Calculated properties

[r2SCAN+rVV10 with HSE06 band edges] P-3m1 TiSe2(0001) on P-3m1 La2O3(0001) (remark: this method failed a lab check: a barrier's change between two metals on one substrate): n-type Schottky barrier = 4.05 eV, p-type Schottky barrier = 1.22 eV
[r2SCAN+rVV10] monolayer PtS2 on Bi(0001): work of separation without relaxation = 0.324 J/m2, interfacial separation d_int = 2.972 Å, contact work function = 4.232 eV, change in E_vac after adding the 2D layer = 0.553 eV